Relaxed structures from a DFT study of N on Al's site in AlN (P63mc)

They can include metastable forms, forms that only their symmetry keeps from distorting, and reference structures, such as a clean host or a free molecule. Many lattices were held, and may come from another functional. Learned potentials proposed many of the starting structures, and made any amorphous part.

A supercell with the defect (35 Al and 37 N atoms, charge +1, net moment 1 μB), relaxed in r2SCAN:
72
Lattice="-7.7678 -2.6908 -4.9789 7.7678 2.6908 -4.9789 4.6607 -8.0725 4.9789" pbc="T T T"
N 1.563 -0.892 -8.092
N -1.519 -0.876 -8.046
Al 0.029 -1.779 -7.444
N -1.563 -4.488 -5.61
N 1.527 -4.528 -5.56
N 4.641 -4.483 -5.576
N 2.95 -1.89 -5.62
N -3.118 -1.797 -5.608
N -0.033 -1.796 -5.552
N 4.774 0.642 -5.429
Al 1.55 -6.309 -4.963
Al 4.656 -6.28 -4.977
Al -3.107 -3.589 -4.999
Al -0.007 -3.593 -4.982
Al 3.079 -3.606 -4.991
Al -1.571 -0.898 -4.97
Al 1.537 -0.909 -4.991
N 4.921 -0.747 -4.861
Al 6.302 1.789 -4.939
N 4.776 -0.83 -3.363
N -4.662 -6.283 -3.119
N 1.553 -6.282 -3.065
N 4.669 -6.274 -3.078
N -3.136 -3.606 -3.107
N -0.029 -3.592 -3.061
N 3.11 -3.598 -3.091
N 6.217 -3.588 -3.066
N -1.575 -0.919 -3.052
N 1.556 -0.879 -3.095
N 7.802 -0.877 -3.068
N 7.801 -6.299 -3.048
N -1.56 -6.242 -3.049
Al 3.111 -1.792 -2.618
Al -3.121 -7.171 -2.499
Al -0.009 -7.154 -2.474
Al 3.116 -7.157 -2.472
Al 6.219 -7.186 -2.496
Al -4.68 -4.503 -2.476
Al 1.541 -4.484 -2.497
Al 4.659 -4.489 -2.48
Al 7.78 -4.502 -2.475
Al -1.608 -4.441 -2.484
Al -3.098 -1.866 -2.48
Al 0.01 -1.788 -2.497
Al 6.279 -1.799 -2.524
Al 9.342 -1.798 -2.48
Al 4.688 0.958 -2.522
N 3.148 -1.775 -0.695
N -1.547 -9.844 -0.586
N 3.09 -7.172 -0.572
N 6.209 -7.191 -0.595
N -0.046 -7.118 -0.569
N 7.783 -4.557 -0.57
N 1.522 -4.47 -0.597
N 4.665 -4.492 -0.587
N 10.866 -4.52 -0.585
N 0.047 -1.769 -0.602
N -1.715 -4.261 -0.452
Al -0.002 -8.949 0.005
Al 7.749 -6.354 0.039
Al -1.629 -6.256 0.038
Al 1.541 -6.259 0.014
Al 4.656 -6.284 0.007
Al 3.112 -3.573 -0.036
Al 6.219 -3.599 0.002
Al 0.041 -3.513 0.038
Al 1.602 -0.876 -0.029
N 1.55 -6.281 1.91
N 4.659 -6.282 1.907
N 7.771 -6.272 1.914
Al 3.1 -7.185 2.49
Al 6.21 -7.169 2.5

A supercell with the defect (35 Al and 37 N atoms, charge +1, net moment 1 μB), relaxed in HSE06:
72
Lattice="-7.7678 -2.6908 -4.9789 7.7678 2.6908 -4.9789 4.6607 -8.0725 4.9789" pbc="T T T"
N 1.561 -0.893 -8.098
N -1.518 -0.874 -8.047
Al 0.031 -1.778 -7.44
N -1.566 -4.49 -5.611
N 1.518 -4.542 -5.558
N 4.636 -4.482 -5.577
N 2.946 -1.893 -5.612
N -3.124 -1.797 -5.608
N -0.05 -1.797 -5.551
N 4.791 0.614 -5.414
Al 1.546 -6.314 -4.961
Al 4.654 -6.276 -4.978
Al -3.112 -3.592 -5.002
Al -0.008 -3.593 -4.984
Al 3.065 -3.592 -5.005
Al -1.576 -0.898 -4.968
Al 1.543 -0.928 -5.006
Al 6.316 1.8 -4.937
N 5.03 -0.685 -4.822
N 4.803 -0.815 -3.399
N -4.663 -6.284 -3.125
N 1.55 -6.286 -3.062
N 4.668 -6.274 -3.078
N -3.143 -3.61 -3.112
N -0.031 -3.593 -3.06
N 3.108 -3.604 -3.095
N 6.216 -3.588 -3.064
N 1.551 -0.878 -3.1
N 7.804 -0.878 -3.069
N 7.801 -6.303 -3.044
N -1.561 -6.239 -3.045
N -1.579 -0.921 -3.047
Al 3.103 -1.798 -2.643
Al -3.125 -7.17 -2.5
Al -0.013 -7.153 -2.472
Al 3.115 -7.156 -2.47
Al 6.216 -7.19 -2.496
Al 1.541 -4.486 -2.501
Al 4.655 -4.491 -2.481
Al 7.78 -4.505 -2.473
Al -1.614 -4.436 -2.493
Al -3.098 -1.874 -2.487
Al 0.01 -1.788 -2.501
Al 6.289 -1.804 -2.519
Al 9.344 -1.798 -2.476
Al 4.688 0.967 -2.518
Al -4.69 -4.508 -2.448
N 3.15 -1.774 -0.714
N -1.55 -9.842 -0.586
N 3.086 -7.172 -0.571
N 6.206 -7.196 -0.596
N -0.053 -7.114 -0.566
N 7.782 -4.567 -0.566
N 1.524 -4.472 -0.6
N 4.666 -4.494 -0.587
N 10.864 -4.519 -0.586
N 0.05 -1.769 -0.604
N -1.73 -4.232 -0.437
Al -0.007 -8.948 0.006
Al 7.739 -6.362 0.045
Al -1.638 -6.259 0.043
Al 1.538 -6.259 0.015
Al 4.655 -6.288 0.006
Al 3.115 -3.571 -0.04
Al 6.217 -3.601 0.002
Al 0.059 -3.508 0.039
Al 1.608 -0.876 -0.033
N 1.547 -6.282 1.91
N 4.657 -6.282 1.907
N 7.769 -6.274 1.916
Al 3.098 -7.184 2.489
Al 6.206 -7.172 2.499

A supercell with the defect (35 Al and 37 N atoms, charge +1, net moment 1 μB), relaxed in PBEsol:
72
Lattice="-7.7678 -2.6908 -4.9789 7.7678 2.6908 -4.9789 4.6607 -8.0725 4.9789" pbc="T T T"
N 1.564 -0.894 -8.094
N -1.518 -0.877 -8.046
Al 0.03 -1.779 -7.443
N -1.565 -4.489 -5.61
N 1.525 -4.53 -5.558
N 4.639 -4.484 -5.578
N 2.97 -1.879 -5.606
N -3.12 -1.798 -5.607
N -0.036 -1.797 -5.55
N 4.777 0.617 -5.42
Al 1.549 -6.31 -4.962
Al 4.655 -6.279 -4.978
Al -3.108 -3.59 -4.997
Al -0.009 -3.594 -4.981
Al 3.076 -3.601 -4.995
Al -1.574 -0.899 -4.968
Al 1.541 -0.913 -4.996
N 4.944 -0.734 -4.854
Al 6.303 1.79 -4.941
N 4.781 -0.828 -3.391
N -4.663 -6.281 -3.121
N 1.553 -6.283 -3.063
N 4.668 -6.275 -3.078
N -3.139 -3.608 -3.107
N -0.031 -3.593 -3.059
N 3.111 -3.601 -3.091
N 6.216 -3.587 -3.065
N 1.555 -0.877 -3.096
N 7.801 -0.877 -3.069
N 7.802 -6.299 -3.045
N -1.559 -6.24 -3.046
N -1.577 -0.921 -3.048
Al 3.117 -1.789 -2.635
Al -3.123 -7.17 -2.502
Al -0.01 -7.155 -2.474
Al 3.115 -7.158 -2.471
Al 6.218 -7.187 -2.498
Al -4.681 -4.503 -2.464
Al 1.542 -4.484 -2.499
Al 4.658 -4.49 -2.48
Al 7.779 -4.501 -2.475
Al -1.61 -4.44 -2.478
Al -3.099 -1.869 -2.474
Al 0.012 -1.788 -2.5
Al 6.276 -1.798 -2.523
Al 9.342 -1.796 -2.48
Al 4.688 0.954 -2.522
N 3.151 -1.773 -0.707
N -1.547 -9.843 -0.584
N 3.089 -7.173 -0.57
N 6.208 -7.192 -0.597
N -0.05 -7.114 -0.567
N 7.784 -4.562 -0.568
N 1.523 -4.47 -0.598
N 4.666 -4.492 -0.585
N 10.864 -4.52 -0.586
N 0.049 -1.77 -0.604
N -1.735 -4.246 -0.443
Al -0.003 -8.946 0.007
Al 7.753 -6.362 0.037
Al 1.54 -6.259 0.014
Al 4.657 -6.285 0.006
Al -1.634 -6.249 0.035
Al 3.112 -3.569 -0.041
Al 6.22 -3.6 0.003
Al 0.042 -3.514 0.036
Al 1.607 -0.878 -0.033
N 1.548 -6.28 1.911
N 4.658 -6.282 1.907
N 7.771 -6.273 1.914
Al 3.099 -7.184 2.489
Al 6.21 -7.169 2.5

A supercell with the defect (35 Al and 37 N atoms, charge +1, net moment 1 μB), relaxed in RPBE:
72
Lattice="-7.7678 -2.6908 -4.9789 7.7678 2.6908 -4.9789 4.6607 -8.0725 4.9789" pbc="T T T"
N 1.564 -0.893 -8.093
N -1.519 -0.877 -8.045
Al 0.029 -1.779 -7.444
N -1.564 -4.489 -5.609
N 1.527 -4.528 -5.559
N 4.64 -4.483 -5.577
N 2.963 -1.883 -5.612
N -3.119 -1.798 -5.606
N -0.033 -1.796 -5.55
N 4.77 0.635 -5.428
Al 1.549 -6.31 -4.963
Al 4.655 -6.28 -4.979
Al -3.107 -3.589 -4.995
Al -0.009 -3.594 -4.981
Al 3.079 -3.607 -4.991
Al -1.573 -0.898 -4.968
Al 1.537 -0.908 -4.992
N 4.909 -0.753 -4.866
Al 6.299 1.788 -4.941
N 4.771 -0.833 -3.368
N -4.662 -6.281 -3.121
N 1.554 -6.282 -3.064
N 4.669 -6.274 -3.078
N -3.137 -3.607 -3.105
N -0.029 -3.593 -3.06
N 3.111 -3.598 -3.089
N 6.217 -3.587 -3.066
N 1.557 -0.877 -3.095
N 7.8 -0.877 -3.068
N 7.802 -6.298 -3.046
N -1.558 -6.241 -3.047
N -1.576 -0.92 -3.049
Al 3.118 -1.789 -2.624
Al -3.121 -7.17 -2.502
Al -0.008 -7.155 -2.475
Al 3.116 -7.158 -2.472
Al 6.219 -7.186 -2.499
Al -4.68 -4.503 -2.475
Al 1.543 -4.483 -2.498
Al 4.66 -4.489 -2.48
Al 7.779 -4.499 -2.476
Al -1.607 -4.442 -2.478
Al -3.098 -1.865 -2.474
Al 0.012 -1.788 -2.5
Al 6.274 -1.798 -2.523
Al 9.342 -1.796 -2.481
Al 4.688 0.952 -2.521
N 3.15 -1.774 -0.7
N -1.546 -9.842 -0.584
N 3.09 -7.172 -0.57
N 6.21 -7.19 -0.597
N -0.047 -7.116 -0.568
N 7.784 -4.559 -0.569
N 1.522 -4.47 -0.597
N 4.666 -4.492 -0.585
N 10.864 -4.52 -0.585
N 0.048 -1.77 -0.603
N -1.722 -4.262 -0.451
Al -0.002 -8.946 0.006
Al 7.755 -6.358 0.036
Al 1.541 -6.259 0.014
Al 4.658 -6.284 0.006
Al -1.629 -6.25 0.034
Al 3.112 -3.571 -0.04
Al 6.221 -3.599 0.003
Al 0.039 -3.516 0.036
Al 1.605 -0.877 -0.032
N 1.55 -6.28 1.91
N 4.659 -6.282 1.907
N 7.772 -6.272 1.914
Al 3.1 -7.184 2.489
Al 6.211 -7.168 2.5
